First-principles data

step MoO2I2* + H* → MoO2I* + HI* on Mo(110) with a preadsorbed H coverage of 10.7 nm⁻², simulation cell of 1.12 nm² in the surface plane
functional: RPBE//rev-vdW-DF2
remark: it may split as it lands; only an estimate, as no saddle converged
ΔE‡ from the separately adsorbed reactants: 2.19 eV

reaction Ru(C2H5)Cp(CO)2* + O* → Ru(C2H5)(CO)2* + cyclo[CH(O)CHCHCHCH]* on Ru(0001)
functional: r2SCAN+rVV10//rev-vdW-DF2
remark: the same calculation in rev-vdW-DF2 missed its lab check; only an estimate, as no saddle converged
ΔE‡ from the separately adsorbed reactants: 2.01 eV

step RhCl(CO)2* + O* → RhCl(CO)* + CO2* on Rh(111) with a preadsorbed O coverage of 9.9 nm⁻², simulation cell of 1.01 nm² in the surface plane
functional: RPBE//rev-vdW-DF2
remark: the layer rearranges into a higher form than its reference, and a lower one may exist; the search may have missed a lower arrangement of the layer; the barrier may be too low, as DFT didn't follow the whole path; DFT didn't follow the whole path
ΔE‡ from the separately adsorbed reactants: 1.27 eV

surface step CHCHCHC* + O* → CCHCHC* + OH* on the (111) face of iridium
functional: r2SCAN+rVV10//rev-vdW-DF2
remark: the same calculation in rev-vdW-DF2 missed its lab check
ΔE‡ from the separately adsorbed reactants: 1.49 eV